CH4N2S [Pmc2_1], 1 GPa / r2SCAN+D3(BJ) / atomic volume: 9.8 Å^3/atom
Sc8C2N2Se3S [C2/m] / WC / electronic density of states near the Fermi level (within about 0.4 eV): 0.281 states/eV per atom
Ni8AuInSn2 [P3m1] / DFT (PBEsol) / ΔHf: -0.07 eV per atom
Mg2Cd2ZnS5 [P1], P1 atomic arrangement with 50% mixed pairs / PET-OMAD-S+D3(BJ) (machine-learned potential) / ΔHf: -1.03 eV per atom